First-principles data

compound	case	functional	remark	difference in zero-point vibrational energy between the product and the separated reactants [eV]
Ge(111) with one Br bonded to every outermost Ge atom	etch step (*Ge)2GeBr2 + HF(g) → (*Ge)GeBr2F + *GeH (HF breaking the Ge-Ge back bond; once the site has reacted with 1 Br2), simulation cell with a 1.25 nm² cross-section parallel to the surface	r²SCAN+rVV10	an adsorbed atom starts beneath the surface; includes the strain of a crowded layer; its electronic state is in doubt; other bonds change too; the path was followed in a higher electronic state	-0.02